Simulation summary

Crystal  System  Functional  Nearest-neighbour distance dNN of In (neighbour: F), charge -3 [angstrom]  off-center displacement of In (charge state -3) [angstrom]
fluorite CaF2  In-for-Ca substitution  r2SCAN meta-GGA  2.56  0.65